Computed values

MgGaCl3 (space group Pm-3m); r2SCAN+rVV10; magnetic moment: 0.0 μ_B/atom
LuCu2Se2I (space group R3m); DFT-HSE06; magnetic moment: 0.0 μ_B/atom
Li2HgSiTe4 (space group I-4); r2SCAN+rVV10; magnetic moment: 0.0 μ_B/atom
Sr3Hg2 (space group P4/mbm); DFT-r2SCAN; magnetic moment: 0.0 μ_B/atom
Bi(TeO3)F (space group P21); r2SCAN+D4; magnetic moment: 0.0 μ_B/atom
Li3V2OF7 (space group Cm); r2SCAN+U; magnetic moment: 0.0 μ_B/atom
B2 ScCd; r2SCAN+rVV10; magnetic moment: 0.0 μ_B/atom
ordered Hf0.5Ti0.5Re (space group Fm-3m); DFT-r2SCAN; magnetic moment: 0.0 μ_B/atom
Bi5CuS8 (space group C2/m); r2SCAN+rVV10; magnetic moment: 0.0 μ_B/atom
MgBeSi (space group P63/mmc); DFT-r2SCAN; magnetic moment: 0.0 μ_B/atom
K2TaSbO6 (space group Fm-3m); DFT-r2SCAN; magnetic moment: 0.0 μ_B/atom
CuGaSi2As4 (space group I-4); r2SCAN+rVV10; magnetic moment: 0.0 μ_B/atom